DFT results

DD-PBE0 on HSE06 geometries predicts that Cu on Si's site in 3C-SiC [F-43m] (3C polytype, charge +1, spin 1, about C3v symmetry, nucleus: C with 4 Si at 1.88 to 1.89 Å, 4.76 Å from the atom with the most spin, mean of 6 alike) has an A$_{iso}$(¹³C) of 5.22 MHz, a b(¹³C) (where A∥ = a + 2b) of 2.21 MHz and a net spin within the atom's Voronoi cell of 0.038 electrons. ωB97M-V//ωB97X-D3(BJ) predicts that the gas-phase dissociation SbH2(NHtBu)⁺ → SbH2⁺ + NHtBu (remark: not checked against measurements; the ion is at best metastable) has a fragmentation energy at 0 K of 3.15 eV. rev-vdW-DF2 gives H abstraction from adsorbed SiH$_2$OC(CH$_3$)(CHC(CH$_3$)(O)), giving SiHOC(CH$_3$)(CHC(CH$_3$)(O))* + H*, on Pt(111) (remark: the saddle is mainly another motion than the bond's breaking) a Si–H distance in the transition state, breaking bond of 1.53 Å, a magnitude of the TS imaginary frequency with the slab atoms held fixed of 155 cm-1, a total net Bader charge of the adsorbed species in the TS geometry of 0.55 e and a zero-point energy correction to the forward activation energy of -0.05 eV. r²SCAN+rVV10 gives a surface Mo atom (bonded to 10 Mo, and to C of the adsorbate; level with the adsorbate-free surface's top heavy atom) beside intact adsorbed Ru(EtCp)2 on bare Mo(110) (coverage 0.89 per nm²) (remark: partly dissociated, with a bond stretched by over 18%) a smallest bonded Mo–Mo distance of 2.64 Å, a d$_{max}$(Mo–Mo) of 3.16 Å and an interatomic distance of the Mo-C bond (substrate to adsorbate) of 2.38 Å.